First-principles data

Ruddlesden-Popper Ba2ZrO4 / PBE / shear modulus (VRH average): 56.49 GPa / polycrystalline Young's modulus (Hill): 143.9 GPa / elastic stiffness coefficient c11: 206.4 GPa / elastic stiffness coefficient c12: 52.36 GPa / elastic stiffness coefficient c13: 63.93 GPa
VW2GeSi5 in I4mm / PET-OMat-S (machine-learned potential) / shear modulus (VRH average): 143.5 GPa / polycrystalline Young's modulus (Hill): 343.6 GPa / elastic stiffness coefficient c11: 318.5 GPa / elastic stiffness coefficient c12: 148.7 GPa / elastic stiffness coefficient c13: 94.03 GPa / elastic stiffness coefficient c33: 391.1 GPa
NaCl-type LaAs / LDA / shear modulus (VRH average): 44.04 GPa / polycrystalline Young's modulus (Hill): 110.7 GPa / elastic stiffness coefficient c11: 181.2 GPa / elastic stiffness coefficient c12: 23.07 GPa / elastic stiffness coefficient c44: 29.12 GPa
CdCu3S2Se2 in P3m1, at 8 GPa / MACE-MPA-0 (machine-learned potential) / shear modulus (VRH average): 8.01 GPa / polycrystalline Young's modulus (Hill): 23.38 GPa / elastic stiffness coefficient c11: 104.2 GPa / elastic stiffness coefficient c12: 95.49 GPa / elastic stiffness coefficient c13: 86.57 GPa / elastic stiffness coefficient c33: 135.8 GPa
intermetallic Zr2AgNi in P4/mmm / EAM (force field) (remark: doubtful: it relaxed to a cell whose proportions differ from the given one's by over 8%) / shear modulus (VRH average): 40.47 GPa / polycrystalline Young's modulus (Hill): 108.9 GPa / elastic stiffness coefficient c11: 160.8 GPa / elastic stiffness coefficient c12: 84.36 GPa / elastic stiffness coefficient c13: 107.0 GPa / elastic stiffness coefficient c33: 140.1 GPa
In2AlP2As in P3m1, on the lattice of In2GaP2As / r2SCAN / shear modulus (VRH average): 36.44 GPa / polycrystalline Young's modulus (Hill): 93.26 GPa / elastic stiffness coefficient c11: 125.3 GPa / elastic stiffness coefficient c12: 45.26 GPa / elastic stiffness coefficient c13: 38.47 GPa
Cd2ZnSTe2 in P3m1 / PBE / shear modulus (VRH average): 11.11 GPa / polycrystalline Young's modulus (Hill): 30.49 GPa / elastic stiffness coefficient c11: 50.58 GPa / elastic stiffness coefficient c12: 34.56 GPa / elastic stiffness coefficient c13: 28.31 GPa / elastic stiffness coefficient c33: 79.25 GPa
ZrSi5N8 in I-4 / GFN1-xTB (tight binding) / shear modulus (VRH average): 59.37 GPa / polycrystalline Young's modulus (Hill): 161.6 GPa / elastic stiffness coefficient c11: 249.4 GPa / elastic stiffness coefficient c12: 183.8 GPa / elastic stiffness coefficient c13: 160.8 GPa
Sc3GaC in Pm-3m / RPBE / shear modulus (VRH average): 82.40 GPa / polycrystalline Young's modulus (Hill): 191.2 GPa / elastic stiffness coefficient c11: 212.1 GPa / elastic stiffness coefficient c12: 34.56 GPa / elastic stiffness coefficient c44: 78.42 GPa / Poisson's ratio ν_H in the Hill approximation: 0.160
tantalum molybdenum nitride TaMoN2 in P3m1 / PET-OMAD-S (machine-learned potential) / shear modulus (VRH average): 207.5 GPa / polycrystalline Young's modulus (Hill): 515.1 GPa / elastic stiffness coefficient c11: 556.7 GPa / elastic stiffness coefficient c12: 203.6 GPa / elastic stiffness coefficient c13: 192.1 GPa / elastic stiffness coefficient c33: 711.6 GPa
tetragonal BiOI in P4/nmm / RPBE+D3 / shear modulus (VRH average): 19.04 GPa / polycrystalline Young's modulus (Hill): 47.40 GPa / elastic stiffness coefficient c11: 95.76 GPa / elastic stiffness coefficient c12: 36.67 GPa / elastic stiffness coefficient c13: 13.75 GPa
lead cadmium tin telluride Pb4CdSnTe6 in P-3m1 / MACE-MPA-0 (machine-learned potential) / shear modulus (VRH average): 15.86 GPa / polycrystalline Young's modulus (Hill): 41.92 GPa / elastic stiffness coefficient c11: 56.99 GPa / elastic stiffness coefficient c12: 30.12 GPa / elastic stiffness coefficient c13: 29.84 GPa / elastic stiffness coefficient c33: 59.13 GPa
zinc-blende CdTe in F-43m / PBEsol / shear modulus (VRH average): 14.03 GPa / polycrystalline Young's modulus (Hill): 37.82 GPa / energy relative to wurtzite: -3.19 meV atom⁻¹ / Poisson's ratio ν_H in the Hill approximation: 0.348 / polycrystalline P-wave velocity: 3.214 km s⁻¹; vs experiment: shear modulus = 14.2 GPa, Young's modulus = 37 GPa (zincblende), Poisson's ratio = 0.41 (zincblende), longitudinal speed of sound = 3.35 km/s (zincblende)
intermetallic MnFeNi6 in P4/mmm / MACE-MPA-0 (machine-learned potential) / shear modulus (VRH average): 101.4 GPa / polycrystalline Young's modulus (Hill): 260.5 GPa / elastic stiffness coefficient c11: 366.1 GPa / elastic stiffness coefficient c12: 95.30 GPa / elastic stiffness coefficient c13: 152.8 GPa / elastic stiffness coefficient c33: 284.7 GPa
zinc-blende SiGe in F-43m / PBE / shear modulus (VRH average): 56.20 GPa / polycrystalline Young's modulus (Hill): 134.5 GPa / elastic stiffness coefficient c11: 130.6 GPa / elastic stiffness coefficient c12: 45.65 GPa / elastic stiffness coefficient c44: 67.80 GPa
copper aluminum boride CuAl2B6 in R-3m / MACE-MPA-0 (machine-learned potential) / shear modulus (VRH average): 50.62 GPa / polycrystalline Young's modulus (Hill): 139.4 GPa / elastic stiffness coefficient c11: 341.3 GPa / elastic stiffness coefficient c12: 163.0 GPa / elastic stiffness coefficient c13: 91.49 GPa / elastic stiffness coefficient c33: 336.4 GPa
Cs2TiBr3I3 in R3m / SevenNet-l3i5 (machine-learned potential) / shear modulus (VRH average): 3.00 GPa / polycrystalline Young's modulus (Hill): 7.92 GPa / elastic stiffness coefficient c11: 10.91 GPa / elastic stiffness coefficient c12: 5.14 GPa / elastic stiffness coefficient c13: 5.34 GPa / elastic stiffness coefficient c33: 13.85 GPa
lutetium indium gallium oxide LuIn2GaO6 in R3 / PBE / shear modulus (VRH average): 64.48 GPa / polycrystalline Young's modulus (Hill): 170.4 GPa / elastic stiffness coefficient c11: 273.1 GPa / elastic stiffness coefficient c12: 136.6 GPa / elastic stiffness coefficient c13: 102.7 GPa / elastic stiffness coefficient c33: 220.9 GPa
HfGeO4 in I-4m2, on the lattice of HfTiO4 / PBE / shear modulus (VRH average): 59.43 GPa / polycrystalline Young's modulus (Hill): 157.6 GPa / elastic stiffness coefficient c11: 264.8 GPa / elastic stiffness coefficient c12: 76.08 GPa / elastic stiffness coefficient c13: 111.7 GPa
antifluorite Rb2S / LDA / shear modulus (VRH average): 8.73 GPa / polycrystalline Young's modulus (Hill): 23.33 GPa / elastic stiffness coefficient c11: 39.26 GPa / elastic stiffness coefficient c12: 15.86 GPa / elastic stiffness coefficient c44: 7.17 GPa
B2 PdAl in Pm-3m / PBEsol / shear modulus (VRH average): 55.84 GPa / polycrystalline Young's modulus (Hill): 151.1 GPa / elastic stiffness coefficient c11: 208.1 GPa / elastic stiffness coefficient c12: 152.4 GPa / elastic stiffness coefficient c44: 88.71 GPa / Poisson's ratio ν_H in the Hill approximation: 0.353
cadmium scandium tin oxide CdSc2SnO6 in P-6m2 / MACE-MPA-0 (machine-learned potential) / shear modulus (VRH average): 20.03 GPa / polycrystalline Young's modulus (Hill): 56.69 GPa / elastic stiffness coefficient c11: 200.4 GPa / elastic stiffness coefficient c12: 186.7 GPa / elastic stiffness coefficient c13: 79.43 GPa / elastic stiffness coefficient c33: 91.98 GPa
wurtzite InAs in P63mc / PBE / shear modulus (VRH average): 24.35 GPa / polycrystalline Young's modulus (Hill): 62.53 GPa / elastic stiffness coefficient c11: 83.29 GPa / elastic stiffness coefficient c12: 35.26 GPa / elastic stiffness coefficient c13: 25.09 GPa / elastic stiffness coefficient c33: 97.26 GPa; vs experiment: InAs (F-43m): Young's modulus = 76 GPa (polycrystal); InAs (zincblende, F-43m): shear modulus = 31.4 GPa (isotropic polycrystal average)
W2Si3C5 in R3m / PET-OMAD-S (machine-learned potential) / shear modulus (VRH average): 96.15 GPa / polycrystalline Young's modulus (Hill): 253.1 GPa / elastic stiffness coefficient c11: 370.2 GPa / elastic stiffness coefficient c12: 139.9 GPa / elastic stiffness coefficient c13: 142.5 GPa / elastic stiffness coefficient c33: 492.6 GPa